First-principles data

scalar-relativistic Hartree-Fock predicts that an isolated pair of neutral N and Sn atoms (lowest electronic state found, relative to the separate atoms) (remark: not checked against measurements) has an interaction energy (1 Å apart) of 62.37 eV, an interaction energy (1.1 Å apart) of 40.00 eV, an interaction energy (1.2 Å apart) of 25.02 eV, an interaction energy (1.3 Å apart) of 15.13 eV, an interaction energy (1.4 Å apart) of 8.777 eV and an interaction energy (1.5 Å apart) of 4.860 eV.